[VASP (PBE)] Ag/Pd(100) system at a growth temperature of 225 K and a deposition flux of 0.01 monolayers/s: descent barrier = 0.469 eV, log10 of the islands per cm² = 13.00, seed left bare at 1 ML = 22.7 %, atoms swapped into the seed = 0.0 %